Simulation summary

compound	case	functional	DOS within ~0.2 eV of EF [states/eV per atom]	mean Fermi velocity ⟨vF⟩ [10⁵ m/s]
rocksalt ZrN	uniaxial strain ε = -1.6% along [110]	LDA	0.321	10.30